Simulation summary

crystal	symmetry	system	theory	remark	result
ZrSn2Te2Se4	Cm, no. 8	-	rev-vdW-DF2	-	N(E) within ~0.4 eV of EF 0.348 states/eV per atom
KRhF6	R-3m	(11-20) surface, 7.5 Å film	r2SCAN meta-GGA	-	net magnetic moment μ 0.25 μ_B/atom
MoIr3	P63/mmc, no. 194	substitutional yttrium impurity at the molybdenum site, 1 in every 6 substituted	r2SCAN meta-GGA	-	N(E) within ~0.4 eV of EF 0.527 states/eV per atom
CaGeSeO6	P312, no. 149	(11-20) surface, t_film = 7.3 Å	r2SCAN+D3(BJ)	-	ionisation energy 7.41 eV
KTlSe3	Cmc21, no. 36	-	WC	-	hole effective mass mh* harmonically averaged over directions 0.959 m₀
Ca3Mg7Zn4	C2/m, no. 12	substitutional cadmium impurity at the magnesium site (3-fold site), 1 in every 21 substituted	SOGGA	-	N(E) within ~0.4 eV of EF 0.551 states/eV per atom
MnGaGe	P4/nmm, no. 129	substitutional silicon impurity at the germanium site, 1 in every 8 substituted	HSE06 hybrid DFT	doubtful	substitutional energy 0.14 eV
Sr3SSe2	P-3m1, no. 164	(11-20) surface, t_film = 4.3 Å	GGA-PBEsol	-	ionisation energy 4.62 eV